DFT results

Crystal & Space group & Case & Functional & Density of states within about 0.4 eV of the Fermi energy [states/eV per atom] \\
\hline
HfNbRh$_{6}$ & P4/mmm & neutral Rh vacancy (site 2 of 2), 32-atom cell & HSE & 0.525 \\